According to WC, Ga at the Zn position (Ga_Zn) in Cu4Zn3 (R-3, rhombohedral) (1 in 12) has a density of states within about 0.4 eV of the Fermi level of 0.260 states/eV per atom.

According to DFT (r2SCAN), Ta at the Sc position (Ta_Sc) (next to 6 S) in Sc3GeS2 (P-3m1, trigonal) (16.7% Ta) has a density of states within about 0.4 eV of the Fermi level of 0.426 states/eV per atom.

According to r2SCAN+SOC, Ta4Cr2C3 (P3m1, trigonal) has a density of states within about 0.4 eV of the Fermi level of 0.403 states/eV per atom.

According to DFT (PBEsol), a neutral Mg-on-Sn antisite (Mg_Sn) in MgYSn2 (P4/mmm, tetragonal) (32-atom cell) has a density of states within about 0.4 eV of the Fermi level of 0.479 states/eV per atom.

According to DFT (PBEsol), Pb at the Si position (Pb_Si) in HfCu2Si2 (I4/mmm, tetragonal) (1 in 10) has a density of states within about 0.4 eV of the Fermi level of 0.294 states/eV per atom.

According to hybrid DFT (HSE06), a neutral vacant Ba site (Va_Ba) (site 1 of 2) in Ba3TaSn2O9 (P4/mmm, tetragonal) (30-atom cell) has a density of states within about 0.4 eV of the Fermi level of 0.000 states/eV per atom.

According to MS-B86bl, a neutral vacant C site (Va_C) (next to 3 Mo and 3 Nb) in ordered Ta0.5Nb0.5MoC (P3m1, trigonal) (24-atom cell) has a density of states within about 0.4 eV of the Fermi level of 0.524 states/eV per atom.

At the DFT (LDA) level, Zr at the Cr position (Zr_Cr) (12-fold site) in Cr23C6 (Fm-3m, cubic) (1 in 23) shows a density of states within about 0.4 eV of the Fermi level of 0.900 states/eV per atom.